DFT results

When La3PdZn in C2/m is calculated with hybrid DFT (HSE06), the calculated band-gap energy is 0.00 eV. When Nb₄VIr₅ in P4/mmm is calculated with DFT-PBEsol, the wavenumber of the lowest-lying optical phonon at the Brillouin zone centre (negative if imaginary) is 50.40 cm^-1.